Simulation summary

Task: estimate the rev-vdW-DF2//r²SCAN+rVV10 result for NH2 adsorbed on bare InP(110) (coverage 0.68 per nm², intact) (remark: the same calculation in r2SCAN+rVV10 missed its lab check).
Answer: E$_{slab}$+ads − E$_{slab}$ − E$_{ads}$,free -1.88 eV

Q: What does ωB97M-V//ωB97X-D3(BJ) give for gaseous IrO2F2 (name: difluorodioxoiridium) (remark: not checked against measurements; unsure, as CCSD(T) disagrees)?
A: The IE_v is 11.20 eV and the adiabatic EA is 4.40 eV.

Q: What does rev-vdW-DF2 give for the surface ring cyclo[CH(SiI$_2$)CHCHCHCH] on Si-terminated IrSi(011) (in the setting with b < a < c) (remark: some starts fell apart, so it may be short-lived)?
A: The Bader net charge Q$_{ads}$ is -0.75 e, the adsorption-induced work function change at a coverage of one adsorbate per 1.57 nm² is -0.39 eV and the highest adsorbate normal-mode frequency (harmonic approximation) is 3099 cm^-1.

Task: estimate the optB88-vdW//rev-vdW-DF2 result for Cl loss from SiCl$_2$I$_2$* to give SiClI$_2$* and Cl* on Si-terminated C49-TiSi$_2$(021) (a axis shortest, b axis longest) (remark: the same calculation in rev-vdW-DF2 missed its lab check; a lower path, on which other bonds change too, may exist).
Answer: forward barrier E$_a$,fwd, referenced to the adsorbed reactant 0.49 eV and transition-state energy relative to the gas-phase reactant -0.20 eV